Calculated properties

A Si atom (bonded to 3 N at 1.72 to 1.82 Å; 1.7 Å from the defect's centre; 0.8 Å into the amorphous Si3N4 from the interface at the N face (000-1) of Al0.25Ga0.75N) at an N vacancy (charge +1; 0.8 Å into the Al0.25Ga0.75N from the interface at the N face (000-1) of Al0.25Ga0.75N) in a stack of Si3N4 on the polar faces of Al0.25Ga0.75N was studied in r²SCAN ΔSCF on HSE06 geometries (remark: atoms' shifts narrowly missed their lab check; one small model of the interface; the frozen core made Si's shifts 12% too large in test molecules), where its Si 2p CLS vs. mean BE inside defect-free a-Si<sub>3</sub>N<sub>4</sub> equals 0.14 eV. The complex formed by aluminum replacing titanium and the hydrogen interstitial in rutile TiO<sub>2</sub> (charge -1, spin 1/2, about C1 symmetry, nucleus: O with 3 Ti at 1.88 to 2.04 Å, 2.04 Å from the atom with the most spin) was studied in hybrid DFT (HSE06), where its PAW-sphere p spin population of the atom equals -0.007 electrons. The complex formed by beryllium replacing gallium and beryllium replacing gallium in wurtzite GaN (charge -1, spin 1/2, about Cs symmetry, nucleus: N with 4 Ga at 1.94 to 1.96 Å, 3.0 Å from the atom with the most spin, mean of 2 alike) was studied in hybrid DFT (HSE06), where its ¹⁴N principal hyperfine coupling constant (smallest in magnitude) equals 1.89 MHz, its nitrogen-14 hyperfine interaction tensor eigenvalue with the middle absolute value equals 1.92 MHz, its largest-magnitude principal value of the ¹⁴N hyperfine tensor equals 7.28 MHz and its core contribution to A<sub>iso</sub>(¹⁴N) equals -1.66 MHz. A Zn atom (bonded to 5 O; to 4 O without the defect; 3.52 Å from the defect) at an O vacancy (charge +2; the missing O was bonded to 3 In; nearest metals In at 2.4 Å, In at 2.5 Å, In at 3.0 Å, Zn at 3.1 Å and In at 3.2 Å) in In-Ga-Zn oxide (amorphous, 3:1:1 metal atomic ratio) was studied in DFT (r2SCAN) (remark: not checked against measurements; a learned potential made the glass; without the cell's charged background, about 0.2 eV higher per unit of positive charge; with the core hole its sign may differ), where its initial-state zinc 1s core-electron binding energy minus its mean value in the film without defects equals -0.03 eV and its ΔE<sub>B</sub>(Zn 1s, initial state) with respect to the same site in the defect-free cell equals -0.03 eV. Yttrium diffusion via vacancies in tantalum nitride (TaN) (P-62m) (substitutional on the Ta site, paired with V_Ta) was studied in PBEsol on r²SCAN geometries (remark: the same calculation in r2SCAN missed its lab check; may not be converged with the cell's size), where its activation energy of diffusion at a fixed vacancy concentration equals 3.98 eV. Scandium replacing niobium in niobium nitride (NbN) (P-6m2) (element-rich limits at μ<sub>i</sub> = μ<sub>i</sub>(pure element) or where a vacancy formation energy reaches zero, other compounds neglected) was studied in optB86b-vdW on r²SCAN geometries (remark: not checked against measurements), where its heat of solution of bulk scandium at the Nb-rich limit equals -0.24 eV and its heat of solution of bulk scandium at the N-rich limit equals -2.91 eV. Within optB88-vdW on rev-vdW-DF2 geometries, an ordered monolayer of the thiol C11H22S (R-SH → RS* + ½ H2, R = undec-10-enyl) on bare Ag(111) surface (4.63 molecules per square nanometre, with 1 in the computational cell) (remark: this kind of calculation missed its lab check; without the metal adatoms that real thiolates bind; such changes were mostly too negative; noisy by about 0.05 eV) is found to have a work-function modification Δϕ due to the coating of -0.23 eV. gaseous SiEt(OMe)2 (name: ethyldimethoxosilicon) was studied in binary-encounter-Bethe (BEB) theory on Hartree-Fock orbitals with an ωB97M-V threshold (remark: this method missed its lab check), where its σ<sub>max</sub> (total electron-impact ionization) equals 16.8 Å².